Calculated properties

* amorphous InGaZnO4, O atom (neighbours Zn at 1.96 Å (which has 4 O), Ga at 2.03 Å (5 O), In at 2.13 Å (5 O), In at 2.29 Å (6 O); 2.71 Å from the defect) at an O vacancy (charge +2; the missing O was bonded to 1 In, 1 Ga and 2 Zn; nearest metals Zn at 2.2 Å, Zn at 2.4 Å, In at 2.4 Å, Ga at 3.0 Å and In at 3.6 Å): HSE06 ΔSCF on r2SCAN geometries (remark: not checked against measurements; a learned potential made the glass; includes a lasting rearrangement of the glass; without the cell's charged background, about 0.2 eV higher per unit of positive charge) ΔBE(O 1s) relative to the O mean in the defect-free film 0.14 eV
* reaction Ru(EtCp)2* → Ru(cyclo[C(CHCH3)CHCHCHCH])(EtCp)* + H* on Ru(0001) precovered with 5.0 O per nm², slab area 1.59 × 10⁻¹⁴ cm² per cell: harmonic transition-state theory on rev-vdW-DF2 (remark: this method missed its lab check on clean surfaces' barriers; the barrier may be too high, as the path starts above the reactants' lowest state; may be too fast, as any rise to the separated fragments isn't counted) log₁₀ of the forward rate constant kf (s⁻¹) at 200 °C 6.7, log₁₀ of the forward rate constant kf (s⁻¹) at 300 °C 7.8, log₁₀ of the forward rate constant kf (s⁻¹) at 400 °C 8.5
* otherwise clean GaN(10-10), band of the N-H stretch of NH bonded to three Ga (one mode per cell) at the reacting site before the step H* + H* → H2(g) (at two bonded surface atoms (Ga-H and N-H)), computational cell 1.3 nm² in area: rev-vdW-DF2 (remark: not checked against measurements) IR intensity per cell with the field normal to the surface 2.5 km/mol
* Si-terminated TaSi2(10-12) with B at the transition state for inward diffusion, 1.0 B/nm², most stable surface site ↔ most stable subsurface site within the top 2.15 Å: rev-vdW-DF2 height of the boron atom over the uppermost atoms of the pristine surface 0.02 angstrom, B–Si NN distance 2.04 angstrom, B–Ta NN distance 2.33 angstrom, Bader effective charge of B -1.23 e